First-principles data

r2SCAN run on ScSe2 (001) surface in No. 12, 10.4 Å thick finished: ionization potential = 5.50 eV
HISS+SOC run on PbGeTeO6 in P312, (11-20) surface, 10.2 Å film finished: ionization potential = 8.56 eV
N12-SX run on PtSr2H6 (110) surface in No. 64, 7.7 Å thick finished: ionization potential = 4.31 eV
HSE12s run on HfSTe in No. 156, isolated sheet, 2L finished: ionization potential = 5.00 eV
TASK run on Zr2Se3Te in No. 8, isolated sheet, 2L (remark: doubtful) finished: ionization potential = 5.27 eV
r2SCAN+D3(BJ) run on GaSF, neutral vacancy on the sulfur sublattice in a sheet, 48-atom supercell (remark: doubtful) finished: ionization potential = 6.81 eV
HSE06 run on LaCsTe2 (11-20) surface in No. 166, 14.1 Å thick finished: ionization potential = 4.61 eV
rVV10 run on Tl5ScS4 in No. 12, isolated sheet, 2L (remark: doubtful: the cells may differ in a second way, such as a distortion that only some of them made, so their differences needn't come from the stated change) finished: ionization potential = 4.50 eV
HISS run on NiRuTi2Sb2 (110) surface in No. 122, 10.6 Å thick finished: ionization potential = 4.62 eV
r2SCAN run on AlGaS3 in No. 36, isolated sheet, 2L finished: ionization potential = 6.90 eV
N12-SX run on Al3InP3As (010) surface in No. 8, 9.9 Å thick finished: ionization potential = 5.88 eV
HLE17 run on Hf2S3Te in No. 6, isolated sheet, thickness 1 layer (remark: doubtful) finished: ionization potential = 6.41 eV